Computed values

Within r2SCAN ΔSCF on r2SCAN+rVV10 geometries, an N atom (in a molecule with no bond to the surface; bonded to H and 2 C; accepting an H bond from O) of intact adsorbed HNEt2 on amorphous SiO2 with 4.1 OH per nm² (coverage 0.69 per nm²) (remark: its lab check passed, but had no case like this; one small patch, and a learned potential made the glass; the surface is metastable, as it has a lower form; at best metastable, as a reacted form is lower) is found to have a core-level N 1s binding energy (from the vacuum level of the adsorbate-free surface, calibrated to one measured line) of 405.09 eV.

Substitutional niobium on the hafnium site adjacent to substitutional lanthanum on the hafnium site (Nb_Hf–La_Hf) in m-HfO₂ (charge +1, spin 1/2, about C1 symmetry, nucleus: Nb with 7 O at 1.87 to 2.27 Å, part of the defect, 4.62 Å from the atom with the most spin) was studied in PBEsol on HSE06 geometries, where its net spin on the atom (in its Voronoi cell) equals 0.000 electrons.

One impact of a neutral 35 eV Ar atom on F-bearing amorphous Al₂O₃, rearranged (normal incidence, aimed 0.1 Å from the highest Al atom, on a line passing 0.84 Å from an F 1.3 Å above the top and 0.10 Å from an Al at the top, slab at 0 K) was studied in PBEsol on r2SCAN geometries (remark: not checked against measurements; one trajectory, not a mean; a learned potential made the glass), where its lasting energy change (of the relaxed slab and whatever left it, at rest, over the untouched slab and the free projectile) equals 1.08 eV.

30° Shockley partial dislocation with an Hf interstitial in Si [Fd3̄m, #227] (Burgers vector 1/6⟨112⟩, line along ⟨110⟩, glide plane (111), core structure: glide set, with its core atoms paired along the line, one defect per 15.4 Å of line) was studied in HSE06 on r2SCAN geometries (remark: not checked against measurements), where its transition level above the bulk valence band (+1/0, in the bulk) equals 0.95 eV and its transition level above the bulk valence band (0/-1, in the bulk) equals 1.10 eV.

a near-interface Si dangling bond (three N neighbours) with an extra H, Si₃N₄ on polar-face GaN (1.0 Å inside the a-Si₃N₄ layer, measured from interface 2 with the N-face (0001̄) of GaN) was studied in HSE (remark: one site in one model; a lower structure may be missing; not checked against measurements), where its binding energy (positive if bound) relative to interstitial H 1.8 Å into the amorphous Si3N4 (Fermi level at the CBM of GaN) equals 1.35 eV.

Within r2SCAN+rVV10//rev-vdW-DF2, MeCp-covered Ir(100) (surface cell area 1.19 nm²) (remark: not checked against measurements) is found to have a mean formation energy per adsorbate (0.8 per nm², against CH4(g) and H2(g)) of 3.74 eV, a mean formation energy per adsorbate (1.7 per nm², against CH4(g) and H2(g)) of 3.79 eV, a mean formation energy per adsorbate (2.5 per nm², against CH4(g) and H2(g)) of 4.02 eV and a mean formation energy per adsorbate (3.4 per nm², against CH4(g) and H2(g)) of 4.35 eV.